## SrPbLa2Ni2Ru2O12 (R3), temperature: 300, mass of: Pb, mass: 87.6
Boltzmann equation in the hybrid HSE06, with Pb's mass set to 87.6 results
mean relative phonon linewidth at 300 K (BTE, HSE06, one element's mass changed): 5.85 %
wave-like tunneling fraction of κL at 300 K from the HSE06 Boltzmann transport equation with one element's atomic mass altered: 50.59 %
proportion of heat-carrying phonon scattering due to 4-phonon interactions at 300 K (Peierls-Boltzmann equation, HSE06 hybrid functional, one element assigned a different mass): 28.5 %
MFP above which phonons carry half of the heat at 300 K (HSE06 Boltzmann transport, mass of one element altered): 1.3 nm